Q: What does an independent-particle absorption spectrum (r2SCAN+rVV10, shifted to HSE06's gap) give for Cd(IO3)2 (space group #15) (gap: HSE06, wavelength: 589, thickness: 500)?
A: The ν_d is 23.4.